The (100) surface plane of ZrPdAs2 in P4/nmm (film thickness 3.9 Å) was studied in HSE06, where its calculated Eg equals 0.00 eV.